Computed values

With DFT-LDA, we obtain for rhombohedral AlBaCu₂ (R-3m) an E_form of -0.18 eV atom⁻¹. With DFT (r2SCAN), we obtain for tetragonal InSn₂Zr (P4/mmm) an E_form of -0.12 eV atom⁻¹. Calculations on orthorhombic CdMgTe₂ (Amm2) with hybrid DFT (HSE06) yield an E_form of -0.76 eV atom⁻¹. Calculations on tetragonal AgBeCuGeSe₄ (I-4) with PET-OMat-S (machine-learned potential) yield an E_form of -0.32 eV atom⁻¹. Calculations on Hf2Mn3Ga (R-3m) with DFT (r2SCAN) yield an E_form of -0.12 eV atom⁻¹. With PET-OMAD-S (machine-learned potential), we obtain for monoclinic CdMgS₃Zn (Cc) an E_form of -0.95 eV atom⁻¹. With r2SCAN+D4, we obtain for CsK2AsO4 (I-42m) an E_form of -1.87 eV atom⁻¹. With DFT-LDA, we obtain for monoclinic FeMnNi₈Pt₂ (C2/m) (remark: doubtful: it includes the strain energy of another functional's geometry) an E_form of -0.03 eV atom⁻¹. Calculations on GaAl3As2Sb2 (P-4m2) with DFT (r2SCAN) yield an E_form of -0.41 eV atom⁻¹. With PET-OMat-S (machine-learned potential), we obtain for monoclinic CoNi₇Ti₄ (P2/m) an E_form of -0.37 eV atom⁻¹. With MACE-MPA-0 (machine-learned potential), we obtain for cubic CoMo₃ (Pm-3n) an E_form of 0.05 eV atom⁻¹. Calculations on orthorhombic PdSi₂Ti₂ (Immm) with PET-OMAD-S (machine-learned potential) yield an E_form of -0.82 eV atom⁻¹. Calculations on trigonal C₂LaNY₂ (P-3m1) with RPA@r2SCAN (remark: doubtful: it includes the strain energy of another functional's geometry) yield an E_form of -0.52 eV atom⁻¹. Calculations on orthorhombic AlNa₃P₂ (Ibam) with DFT (r2SCAN) yield an E_form of -0.65 eV atom⁻¹. With TM, we obtain for CaSc2Au3 (P4/mmm) an E_form of -0.69 eV atom⁻¹. With BLYP, we obtain for rhombohedral Ca₂MgSi₃ (R-3m) an E_form of -0.21 eV atom⁻¹. Calculations on monoclinic C₂CsF₂O₆Rb₅ (Pm) with DFT (r2SCAN) yield an E_form of -2.12 eV atom⁻¹. Calculations on cubic MgNbNiRu (F-43m) with rMS-RPBEl yield an E_form of -0.16 eV atom⁻¹. With r2SCAN+rVV10, we obtain for ZrRu4Al3 (P4/mmm) an E_form of -0.72 eV atom⁻¹. With DFT (PBEsol), we obtain for tetragonal AgGaSn₂ (P4/mmm) an E_form of 0.02 eV atom⁻¹. Calculations on rhombohedral Pb₇Se₄Te₃ (R3m) with DFT-LDA (remark: doubtful: it includes the strain energy of another functional's geometry) yield an E_form of -0.41 eV atom⁻¹. Calculations on YPt2Cu3 (Imm2) with hybrid DFT (HSE06) yield an E_form of -0.65 eV atom⁻¹. With vdW-DF2, we obtain for orthorhombic C₃Pb₃Si₂ (Fmm2) an E_form of 0.68 eV atom⁻¹. With hybrid DFT (HSE06), we obtain for cubic AlMgNiRu (F-43m) an E_form of -0.48 eV atom⁻¹.